Simulation summary

At the r²SCAN molecular dynamics level, one impact of a neutral 5 eV H atom on rearranged amorphous Si3N4 with F and NH (polar angle 0°, aim 0.1 Å from highest Si, trajectory clearing F at 0.6 Å above the top by 0.69 Å and Si at 0.8 Å below the top by 0.10 Å, T_slab = 0 K, at F_max on the projectile) (remark: one trajectory, not a mean; a learned potential made the glass) shows a force on the bombarding species of 8.8 eV/Å, a projectile–nearest F distance of 0.93 Å and a projectile position along the inward surface normal, with the highest host atom as zero of -0.52 Å.